| compound | space group | system | functional | result |
|---|---|---|---|---|
| intermetallic MnFeGa (110) | P4/nmm, tetragonal | - | DFT-r2SCAN | WF 4.49 eV |
| intermetallic LaMgCu2 | P63/mmc, hexagonal | compare: mixture | DFT-PBEsol | V_PBEsol 20.00 Å3/atom; PBEsol formation enthalpy ΔHf at 0 K -0.134 eV per atom |